Computed values

YVO4 (Cmcm); DFT-HSE06 (remark: doubtful: it includes the strain energy of another functional's geometry); structural energy difference relative to the I41/amd form 76.61 meV per atom
scandium vanadate (Cmcm, #63); TPSS (remark: doubtful: it includes the strain energy of another functional's geometry); structural energy difference relative to the I41/amd form 7.61 meV per atom